{"formula": "the Σ3 (11-1)/(-1-15)[1-10] asymmetric tilt grain boundary in fcc Cu", "case": "pulled along its normal at 0 K with the lateral lattice held, 39-site bicrystal 2.5 Å across at its narrowest with boundaries 14 Å apart, 450 eV cutoff, strain counted from the clean bicrystal's length, tension positive", "xc": "r2SCAN", "tensile stress at 0% strain [GPa]": -0.2, "tensile stress at 3% strain [GPa]": 5.9, "tensile stress at 6% strain [GPa]": 10.7, "tensile stress at 9% strain [GPa]": 13.7, "tensile stress at 12% strain [GPa]": 15.8, "tensile stress at 13.5% strain [GPa]": 16.9}